First-principles data

- adsorbate-free Co (0001) facet, surface Co atom (bonded to 9 Co, and to I of the adsorbate; 0.1 Å above the adsorbate-free surface's top heavy atom; one of 4 alike) beside intact adsorbed SiH2I2, areal coverage of 1.19 per square nanometer: RPBE ΔSCF on r2SCAN+rVV10 geometries (remark: its lab check passed, but had no case like this; its calibration, in a metal, may not carry over; at best metastable, as a reacted form is lower; about the mean of a spin-split line) BE(Co 2p3/2) relative to the Fermi edge with single-line experimental calibration 778.11 eV